First-principles data

Compound  Symmetry  Case  Functional  Remark  Isotropic hyperfine parameter a(¹¹¹Cd) [MHz]  Axial part (A∥ − a<sub>iso</sub>)/2 of the cadmium-111 hyperfine interaction [MHz]
β-silicon nitride  -  substitutional cadmium impurity at the silicon site, charge 0, spin 1, about Cs symmetry, nucleus: Cd with 4 N at 2.03 to 2.13 Å, part of the defect, 2.1 Å from the atom with the most spin  DD-PBE0 on HSE06 geometries  the isotropic part lacks core polarization  128  -7.15
cubic gallium phosphide  -  phosphorus vacancy defect next to a substitutional cadmium impurity at the gallium site, charge +1, spin 1/2, about Cs symmetry, nucleus: Cd with 3 P at 2.49 Å, part of the defect, 3.96 Å from the atom with the most spin  PBEsol on HSE06 geometries  this charge is never the stable one; the isotropic part lacks core polarization  -88.5  -27.5
wurtzite aluminum nitride  P6<sub>3</sub>mc  substitutional cadmium impurity at the aluminum site, charge +1, spin 1, about C1 symmetry, nucleus: Cd with 4 N at 2.08 to 2.23 Å, part of the defect, 2.2 Å from the atom with the most spin  DD-PBE0 on HSE06 geometries  the isotropic part lacks core polarization  516  25.9
α-quartz silica  P3<sub>2</sub>21  substitutional cadmium impurity at the silicon site, charge +2, spin 2, about C2 symmetry, nucleus: Cd with 4 O at 2.12 to 2.13 Å, part of the defect, 2.12 Å from the atom with the most spin  DD-PBE0 on HSE06 geometries  a lower, rearranged state exists; the ground state is unsure; the isotropic part lacks core polarization  116  2.49